First-principles data

KVCl₆ (space group #148) by r2SCAN+rVV10 => density 2.61 g/cm³, energy above competing phases 26 meV/atom, cohesive energy 3.25 eV/atom
PtAl₂V₂Te₇ (space group #160) by r2SCAN+D4 => net moment 0.0 μB/atom
RbInSb₄ (space group #5) by r2SCAN+rVV10 => energy of formation -0.3 eV/atom
B₇O₆N₃ (space group #8) by r2SCAN+rVV10 => theoretical band gap 4.6 eV